First-principles data

a-InGaZnO (In:Ga:Zn = 3:2:1), O atom (bonded to 2 In and 1 Ga; 3.30 Å from the defect) at interstitial H (charge -1; as H on metal; nearest metals Ga at 1.6 Å, Ga at 2.9 Å, In at 3.0 Å, Zn at 3.5 Å and Ga at 3.5 Å) by r²SCAN (remark: not checked against measurements; a learned potential made the glass; usually not the lowest form at this charge; without the cell's charged background, about 0.2 eV higher per unit of positive charge; with the core hole its sign may differ) -> O 1s binding energy shift without final-state effects, relative to the O average in the defect-free film 0.14 eV, initial-state ΔBE(O 1s) vs. the same atom without the defect -0.06 eV
a-InGaZnO (In:Ga:Zn = 2:3:1), O atom (bonded to 1 In and 2 Ga; 2.81 Å from the defect) at an O vacancy holding two H (charge +2; as one H on metal and a hydroxyl; the missing O was bonded to 2 In and 1 Ga; nearest metals Ga at 1.8 Å, In at 2.1 Å, In at 2.5 Å, Ga at 2.9 Å and Zn at 3.1 Å) by r²SCAN (remark: not checked against measurements; a learned potential made the glass; without the cell's charged background, about 0.2 eV higher per unit of positive charge; with the core hole its sign may differ) -> O 1s binding energy shift without final-state effects, relative to the O average in the defect-free film 0.90 eV, initial-state ΔBE(O 1s) vs. the same atom without the defect 0.39 eV